Calculations on Ag2 Co1 O2 Se2 Sr2 (#139) with PET-OMat-S (machine-learned potential) yield a compression modulus of 66 GPa.

Calculations on Mg1 Sr1 (#221) with HSE12+SOC yield a compression modulus of 20 GPa.

Calculations on RbAlSbH (P63mc) with PBEsol yield a compression modulus of 28 GPa.

With PBEsol, we obtain for La4SbP2Se (P2/m) a compression modulus of 72 GPa.

Calculations on Ba1 Cs1 P1 (#129) with MACE-MPA-0 (machine-learned potential) yield a compression modulus of 16 GPa.

With PBEsol, we obtain for Au1 Ni2 Sc4 Zn1 (#166) a compression modulus of 108 GPa.

With PET-OMAD-S (machine-learned potential), we obtain for Cs2NbI6 (Fm-3m) a compression modulus of 12 GPa.

Calculations on Ge2 S1 Sn2 Te3 (#47) with PET-OMAD-S (machine-learned potential) yield a compression modulus of 51 GPa.

With PET-OMat-S+D3(BJ) (machine-learned potential), we obtain for Ca1 P2 Sr1 Zn1 (#36) a compression modulus of 54 GPa.

Calculations on Hg1 Na1 Pb1 Sb1 (#216) with vdW-DF3-opt2 yield a compression modulus of 36 GPa.

Calculations on Br3 Cl1 Cu1 Ga1 (#1) with PET-OMAD-S (machine-learned potential) yield a compression modulus of 8 GPa.

Calculations on Hf2 S2 Se1 Te1 (#44) with PET-MAD-S 1.6 (machine-learned potential) yield a compression modulus of 42 GPa.

Calculations on Al2 Fe5 Ga1 (#131) with PET-OMat-S (machine-learned potential) yield a compression modulus of 90 GPa.

With MACE-MPA-0 (machine-learned potential), we obtain for Ba5 O1 Sb2 Se1 (#123) a compression modulus of 32 GPa.

With PET-MAD-S 1.6 (machine-learned potential), we obtain for S1 Sb5 Y6 (#12) a compression modulus of 61 GPa.

Calculations on Cu1 Ru1 Zn2 (#225) with PET-OMAD-S (machine-learned potential) yield a compression modulus of 167 GPa.

With r2SCAN, we obtain for Cr2 Pt1 Rh1 (#65) (remark: not the ground state; doubtful) a compression modulus of 291 GPa.

Calculations on Ag1 Co2 Cu1 (#99) with PET-OMat-S (machine-learned potential) yield a compression modulus of 136 GPa.

Calculations on Ba1 La5 O8 (#82) with SevenNet-0 (machine-learned potential) (remark: doubtful: the cell is unstable against strain in DFT) yield a compression modulus of 98 GPa.

With PET-OMat-S (machine-learned potential), we obtain for Fe1 In5 Zr6 (#71) a compression modulus of 88 GPa.

Calculations on B4 Co1 Fe7 (#38) with PET-OMat-S (machine-learned potential) yield a compression modulus of 232 GPa.

With PET-OMat-S (machine-learned potential), we obtain for HgAlSbS (R3m) a compression modulus of 43 GPa.

Calculations on Mg1 Pd5 Zn2 (#139) with PET-MAD-S 1.6 (machine-learned potential) yield a compression modulus of 128 GPa.

With rev-vdW-DF2, we obtain for S2 Sb1 (#12) a compression modulus of 24 GPa.